Computed values

* AlAs in F-43m, arsenic recoil atom, PKA bonded to 4 Al, 144-atom supercell, T = 0 K, recoil about 3° off [100] and 52° from the direction to a bonded neighbor, impact parameter 1.9 Å with the Al atom 4.3 Å ahead, single trajectory at a PKA energy of 13.1 eV: RPBE on r²SCAN geometries (remark: not checked against measurements) energy stored in the relaxed damage 4.98 eV